DFT results

Q: What does r2SCAN give for antipolar orthorhombic (Pbca) Hf0.5Zr0.5O2 co-doped with 12.5 cat.% In and 12.5 cat.% Nb (fully relaxed, single Hf12Zr12In4Nb4O64 SQS) (remark: not checked against measurements)?
A: The shortest pseudocubic lattice parameter is 5.014 angstrom, the intermediate axis length of the pseudocubic unit cell is 5.078 angstrom and the largest pseudocubic lattice parameter is 5.239 angstrom.

Q: What does r2SCAN+rVV10 give for antipolar orthorhombic (Pbca) ZrO2 with Pb on 9.38% of the cation sites and compensating vacancies on 4.69% of the O sites (stress-free, one quasi-random Zr29Pb3O61 cell) (remark: not checked against measurements)?
A: The shortest pseudocubic lattice parameter is 5.013 angstrom, the intermediate axis length of the pseudocubic unit cell is 5.154 angstrom and the largest pseudocubic lattice parameter is 5.300 angstrom.

Task: estimate the LDA result for tetragonal (P42/nmc) Hf0.5Zr0.5O2 with Ce on 12.5% of the cation sites (clamped to the polar phase's (111) plane at +2% biaxial strain, in its own lowest orientation, one quasi-random Hf14Zr14Ce4O64 cell) (remark: not checked against measurements; the tetragonal cell is distorted, and is tetragonal only on average).
Answer: shortest pseudocubic lattice parameter 5.094 angstrom, intermediate axis length of the pseudocubic unit cell 5.110 angstrom and largest pseudocubic lattice parameter 5.190 angstrom

Q: What does r2SCAN+rVV10 give for t-phase (P42/nmc) HfO2 with Al dopants on 6.25% of cation sites and both compensating (1.56%) and uncompensated (1.56%) vacancies on the O sublattice (fully relaxed, single Hf30Al2O62 SQS) (remark: not checked against measurements; the tetragonal cell is distorted, and is tetragonal only on average)?
A: The shortest pseudocubic lattice parameter is 5.043 angstrom, the intermediate axis length of the pseudocubic unit cell is 5.044 angstrom and the largest pseudocubic lattice parameter is 5.152 angstrom.

Task: estimate the PBEsol result for Ti-doped tetragonal Hf0.5Zr0.5O2 (P42/nmc) with 6.25% of the cation sites substituted (εxx = εyy = +1% referred to the polar phase's (111) plane, this phase's own lowest-energy orientation, one SQS realization, Hf15Zr15Ti2O64) (remark: not checked against measurements).
Answer: shortest pseudocubic lattice parameter 5.034 angstrom, intermediate axis length of the pseudocubic unit cell 5.073 angstrom and largest pseudocubic lattice parameter 5.198 angstrom

Task: estimate the r2SCAN result for ZrO2 in the centrosymmetric, antipolar orthorhombic Pbca structure (on a (001) polar-phase template at +1% epitaxial strain, each phase in its own minimum-energy orientation) (remark: not checked against measurements).
Answer: shortest pseudocubic lattice parameter 5.006 angstrom, intermediate axis length of the pseudocubic unit cell 5.123 angstrom and largest pseudocubic lattice parameter 5.339 angstrom

Task: estimate the LDA result for lutetium and tantalum co-doped Hf0.5Zr0.5O2, monoclinic P21/c polymorph, 3.12% and 3.12% of cation sites respectively (fully relaxed, single Hf15Zr15LuTaO64 SQS) (remark: not checked against measurements).
Answer: shortest pseudocubic lattice parameter 5.068 angstrom, intermediate axis length of the pseudocubic unit cell 5.162 angstrom and largest pseudocubic lattice parameter 5.225 angstrom

Task: estimate the r2SCAN+rVV10 result for monoclinic (P21/c) ZrO2 with N on 3.12% of the anion sites and compensating vacancies on 1.56% of the O sites (clamped to the polar phase's (001) plane at -2% biaxial strain, in its own lowest orientation, Zr32O61N2 cell) (remark: not checked against measurements).
Answer: shortest pseudocubic lattice parameter 4.963 angstrom, intermediate axis length of the pseudocubic unit cell 5.161 angstrom and largest pseudocubic lattice parameter 5.384 angstrom

Task: estimate the PBEsol result for polar orthorhombic (Pca21) HfO2 (clamped to the polar phase's (011) plane at +3% biaxial strain, in its own lowest orientation) (remark: not checked against measurements).
Answer: shortest pseudocubic lattice parameter 5.030 angstrom, intermediate axis length of the pseudocubic unit cell 5.073 angstrom and largest pseudocubic lattice parameter 5.385 angstrom

Q: What does r2SCAN give for the tetragonal (P42/nmc) phase of Hf0.5Zr0.5O2 doped with Al on 6.25% of cation sites, with 1.56% of the O sites vacant for charge compensation (εxx = εyy = -2% referred to the polar phase's (111) plane, this phase's own lowest-energy orientation, one SQS realization, Hf15Zr15Al2O63) (remark: not checked against measurements; the tetragonal cell is distorted, and is tetragonal only on average)?
A: The shortest pseudocubic lattice parameter is 5.079 angstrom, the intermediate axis length of the pseudocubic unit cell is 5.097 angstrom and the largest pseudocubic lattice parameter is 5.251 angstrom.

Task: estimate the LDA result for vacancy-compensated Y-doped Pca2₁ Hf0.5Zr0.5O2, Y on 6.25% of cation sites and vacancies on 1.56% of O sites (εxx = εyy = -3% referred to the polar phase's (001) plane, this phase's own lowest-energy orientation, one SQS realization, Hf15Zr15Y2O63) (remark: not checked against measurements).
Answer: shortest pseudocubic lattice parameter 4.862 angstrom, intermediate axis length of the pseudocubic unit cell 5.051 angstrom and largest pseudocubic lattice parameter 5.272 angstrom

Q: What does LDA give for the tetragonal (P42/nmc) phase of Hf0.5Zr0.5O2 doped with La on 6.25% of cation sites, with 1.56% of the O sites vacant for charge compensation (εxx = εyy = +3% referred to the polar phase's (111) plane, this phase's own lowest-energy orientation, one SQS realization, Hf15Zr15La2O63) (remark: not checked against measurements; the tetragonal cell is distorted, and is tetragonal only on average)?
A: The shortest pseudocubic lattice parameter is 5.125 angstrom, the intermediate axis length of the pseudocubic unit cell is 5.137 angstrom and the largest pseudocubic lattice parameter is 5.167 angstrom.

Q: What does r2SCAN give for antipolar orthorhombic (Pbca) HfO2 doped with 6.25 cat.% Si (εxx = εyy = +3% referred to the polar phase's (001) plane, this phase's own lowest-energy orientation, one SQS realization, Hf30Si2O64) (remark: not checked against measurements)?
A: The shortest pseudocubic lattice parameter is 4.884 angstrom, the intermediate axis length of the pseudocubic unit cell is 5.147 angstrom and the largest pseudocubic lattice parameter is 5.457 angstrom.

Q: What does r2SCAN give for W-doped nonpolar orthorhombic Hf0.5Zr0.5O2 (Pbcn) with 6.25% W and 3.12% compensating vacancies, both as fractions of the cation sites (fully relaxed, single Zr15Hf14W2O64 SQS) (remark: not checked against measurements)?
A: The shortest pseudocubic lattice parameter is 4.969 angstrom, the intermediate axis length of the pseudocubic unit cell is 5.182 angstrom and the largest pseudocubic lattice parameter is 5.636 angstrom.

Task: estimate the PBEsol result for tetragonal (P42/nmc) Hf0.5Zr0.5O2 with Gd on 12.5% of the cation sites and compensating vacancies on 3.12% of the O sites (clamped to the polar phase's (001) plane at -2% biaxial strain, in its own lowest orientation, one quasi-random Hf14Zr14Gd4O62 cell) (remark: not checked against measurements; the tetragonal cell is distorted, and is tetragonal only on average; nearer to cubic than to tetragonal).
Answer: shortest pseudocubic lattice parameter 4.979 angstrom, intermediate axis length of the pseudocubic unit cell 5.152 angstrom and largest pseudocubic lattice parameter 5.184 angstrom

Q: What does r2SCAN+rVV10 give for the antipolar Pbca phase of ZrO2 with Gd substituted on 6.25% of the cation sites and 1.56% of the O sites vacant for charge compensation (εxx = εyy = -1% referred to the polar phase's (111) plane, this phase's own lowest-energy orientation, one SQS realization, Zr30Gd2O63) (remark: not checked against measurements)?
A: The shortest pseudocubic lattice parameter is 5.040 angstrom, the intermediate axis length of the pseudocubic unit cell is 5.101 angstrom and the largest pseudocubic lattice parameter is 5.255 angstrom.

Q: What does r2SCAN+rVV10 give for monoclinic (P21/c) Hf0.5Zr0.5O2 with Te on 12.5% of the cation sites (stress-free, one quasi-random Hf14Zr14Te4O64 cell) (remark: not checked against measurements)?
A: The shortest pseudocubic lattice parameter is 5.159 angstrom, the intermediate axis length of the pseudocubic unit cell is 5.201 angstrom and the largest pseudocubic lattice parameter is 5.360 angstrom.

Task: estimate the PBEsol result for Pbca-phase HfO2:Sc (Sc on 6.25% of cation sites) with compensating vacancies on 1.56% and further uncompensated vacancies on 1.56% of O sites (fully relaxed, single Hf30Sc2O62 SQS) (remark: not checked against measurements).
Answer: shortest pseudocubic lattice parameter 4.991 angstrom, intermediate axis length of the pseudocubic unit cell 5.045 angstrom and largest pseudocubic lattice parameter 5.210 angstrom

Task: estimate the LDA result for Ge-doped tetragonal HfO2 (P42/nmc) with 25% of the cation sites substituted (fully relaxed, single Hf24Ge8O64 SQS) (remark: not checked against measurements; the tetragonal cell is distorted, and is tetragonal only on average).
Answer: shortest pseudocubic lattice parameter 4.904 angstrom, intermediate axis length of the pseudocubic unit cell 4.960 angstrom and largest pseudocubic lattice parameter 5.195 angstrom

Q: What does HSE06 give for lanthanum and tungsten co-doped Hf0.5Zr0.5O2, monoclinic P21/c polymorph, 12.5% and 6.25% of cation sites respectively (fully relaxed, single Hf13Zr13La4W2O64 SQS) (remark: not checked against measurements; the monoclinic phase is strongly distorted)?
A: The shortest pseudocubic lattice parameter is 5.156 angstrom, the intermediate axis length of the pseudocubic unit cell is 5.224 angstrom and the largest pseudocubic lattice parameter is 5.494 angstrom.

Task: estimate the PBEsol result for Mg-substituted m-phase Hf0.5Zr0.5O2 (P21/c) with a Mg cation fraction of 6.25% and a compensating O-vacancy fraction of 3.12% (εxx = εyy = +2% referred to the polar phase's (001) plane, this phase's own lowest-energy orientation, one SQS realization, Hf15Zr15Mg2O62) (remark: not checked against measurements).
Answer: shortest pseudocubic lattice parameter 5.121 angstrom, intermediate axis length of the pseudocubic unit cell 5.141 angstrom and largest pseudocubic lattice parameter 5.318 angstrom

Task: estimate the PBEsol result for Sb-substituted m-phase ZrO2 (P21/c) with a Sb cation fraction of 18.8% and a compensating O-vacancy fraction of 4.69% (fully relaxed, single Zr26Sb6O61 SQS) (remark: not checked against measurements).
Answer: shortest pseudocubic lattice parameter 5.187 angstrom, intermediate axis length of the pseudocubic unit cell 5.209 angstrom and largest pseudocubic lattice parameter 5.396 angstrom

Q: What does HSE06 give for t-phase (P42/nmc) Hf0.5Zr0.5O2 with Gd and Ga dopants on 3.12% and 3.12% of the cation sites and compensating vacancies on 1.56% of the O sublattice (fully relaxed, single Hf15Zr15GdGaO63 SQS) (remark: not checked against measurements; the tetragonal cell is distorted, and is tetragonal only on average)?
A: The shortest pseudocubic lattice parameter is 5.082 angstrom, the intermediate axis length of the pseudocubic unit cell is 5.085 angstrom and the largest pseudocubic lattice parameter is 5.198 angstrom.

Q: What does PBEsol give for Pbca-phase Hf0.5Zr0.5O2:Y (Y on 6.25% of cation sites) with compensating vacancies on 1.56% and further uncompensated vacancies on 1.56% of O sites (fully relaxed, single Hf15Zr15Y2O62 SQS) (remark: not checked against measurements)?
A: The shortest pseudocubic lattice parameter is 5.024 angstrom, the intermediate axis length of the pseudocubic unit cell is 5.074 angstrom and the largest pseudocubic lattice parameter is 5.244 angstrom.